First-principles data

[r2SCAN] SrLu2Ga2O7 (space group I4/mmm): magnetization M = 0.00 μB per atom
[r2SCAN] Sc2Ir5B3 (space group P4/mbm): magnetization M = 0.00 μB per atom
[r2SCAN] Co2GeSi (space group P21): magnetization M = 0.00 μB per atom
[r2SCAN] LiMn2GeN (space group P4/mmm): magnetization M = 0.00 μB per atom